crystal, space group, case, theory, remark, result
Ca2PbBr6, P-31m, "(10-10) surface, 12.6 Å film", LDA, -, calculated smallest direct gap 3.479 eV
rhombohedral Ge3Si, #160, "neutral silicon on the germanium site (site 3 of 6), 72-site supercell", r2SCAN, -, mean outward shift of the defect site's first shell of neighbours -0.035 Å; largest shift of a host atom 0.039 Å
orthorhombic IrBa2O3 (001), #71, thickness t = 13.3 Å, SevenNet-0 (machine-learned potential), -, surface energy 0.2 J/m2
SrNbO3, R-3c, "(11-20) surface, 11.4 Å film", HSE06, -, calculated band gap 0.0 eV
tetragonal In2AgMnTe4, #121, "rhenium substituting for manganese, substituted fraction x = 1/4", PBEsol, -, density of states within about 0.4 eV of the Fermi level 0.372 states/eV per atom; spin polarisation near the Fermi level -28.11 %; net spin moment of the cell 13.54 μB; largest spin moment on one atom 4.101 μB
PtCu2, -, "(001) film, about 11 Å thick, with Fe for the outermost Cu", HSE06, -, work function 4.8 eV
Ta4WRu3, I4/mmm, "neutral W vacancy, 32-atom cell", LDA, -, density of states within about 0.4 eV of the Fermi level 0.827 states/eV per atom
tetragonal Zr2Ge, #140, -, PET-MAD-S 1.6 (machine-learned potential), without LO-TO splitting, top optical phonon 240 cm-1
P, -, sheet, HISS, -, calculated widest gap near the Fermi level 1.905 eV; calculated gap between filled and empty levels 1.905 eV
rhombohedral Y2TeSe, #160, "chlorine substituting for selenium, substituted fraction x = 1/7", r2SCAN, -, lattice constant a 4.093 Å; lattice constant c 21.84 Å; mean distance from the doped site to its 6 nearest neighbours 2.867 Å; change in volume per atom -0.667 %
tetragonal RhTi2 (110), #139, thickness t = 10.7 Å, PET-OMat-S (machine-learned potential), -, surface energy 1.9 J/m2
tetragonal Co4MoTi5, #123, "neutral titanium vacancy (site 1 of 3), 40-site supercell", HISS, -, density of states within about 0.4 eV of the Fermi level 0.532 states/eV per atom